Calculated properties

At the DFT (r2SCAN) level, the NiCoTaSi3(11-20) surface (space group R3m) (7.7 Å film) shows a surface energy γ of 2.12 J m-2. According to DFT (r2SCAN), a neutral missing oxygen atom in IrBaSbO6 (space group P312) (27-atom cell, from the pure elements) has a defect formation energy of 3.23 eV. According to DFT (PBEsol), a neutral missing germanium atom in GeGa4Se7 (space group Pc) (48-atom cell) (remark: doubtful) has a M_tot per cell of 0.206 Bohr magnetons and a largest atomic spin magnetic moment of 0.055 Bohr magnetons. At the DFT (r2SCAN) level, zirconium substituting for strontium in SnHgSr (space group Cmc21) (1 in 8) shows an a of 4.959 Å, a unit-cell edge length b of 8.525 Å, a unit-cell parameter c of 8.107 Å, a mean dopant-site bond length (CN = 14) of 3.515 Å and a ΔV_atom/V_atom of -2.621 %.